Calculations on Mn3 Ni1 P4 (No. 6) with PBEsol+DMFT yield a largest lasting moment of a d shell in the paramagnet of 0.378 μB, a largest instantaneous moment of a d shell of 1.870 μB and a mass enhancement of the quasiparticles of 1.431.
With optB86b-vdW, we obtain for Cr1 W8 (No. 139) a density of states within about 0.2 eV of the Fermi level of 0.504 states/eV per atom.
Calculations on a neutral Cd vacancy (site 3 of 5) in Cd5ZnSe5Te (Pmm2) (24-atom cell) with rSCAN yield a calculated widest gap near the Fermi level of 1.312 eV and a calculated gap between filled and empty levels of 1.312 eV.
With DFT-PBEsol, we obtain for ordered Zn0.25Cd0.75O2 (No. 148) a formation energy of -0.64 eV per atom.
With DFT-HSE06, we obtain for Te substituting for Br in Fr4ClBr3 (Pm-3m) (1 in 12) (remark: doubtful) a largest spin moment on one atom of 0.810 μB.
Calculations on the (001) face of Rb1 Se2 Ti1 (No. 15) (film thickness 11.0 Å) with DFT-PBEsol yield a surface energy of 0.66 J/m².
Calculations on a slab model of the (001) surface of Co4 Ge6 Sr1 (≈8-Å-thick layer with the outermost Ge substituted by Pb, indices in the ordered crystal's lattice basis) with DFT-PBEsol yield a mean distance to the nearest neighbour of 2.438 Å, a height between the outermost atoms of 8.797 Å and a distance from a replaced site to the nearest atom of the rest of the film of 2.732 Å.
Calculations on a neutral Sc-on-vanadium antisite (Sc(V)) in Al8 Sc1 V4 (No. 139) (26 atoms per supercell) with DFT-PBEsol yield a density of states within about 0.4 eV of the Fermi level of 0.739 states/eV per atom, a spin polarisation near the Fermi level of -2.59 %, a net spin moment of the cell of 1.474 μB and a largest spin moment on one atom of 0.603 μB.
With DFT (LDA), we obtain for a sheet of YInI6 (C2) (2 layers) an electron affinity of 5.01 eV.
Calculations on a neutral vacant Co site (VCo) in B2 Co1 Mg2 Rh5 (No. 127) (40 atoms per supercell) with DFT-PBEsol yield a density of states within about 0.4 eV of the Fermi level of 0.571 states/eV per atom, a spin polarisation near the Fermi level of -28.04 %, a net spin moment of the cell of 8.33 μB and a largest spin moment on one atom of 2.088 μB.
Calculations on Ga2 In3 N6 Sc1 (No. 1) with PET-OMat-S (machine-learned potential) yield a volume of 14.3 Å³ per atom.
With AM05, we obtain for Ti substituting for vanadium (Ti(V)) (site 3 of 3) in Al2 C2 Hf1 V3 (No. 156) (substituted fraction x = 1/12) (remark: doubtful: it includes the strain energy of another functional's geometry) a substitution energy of -0.37 eV.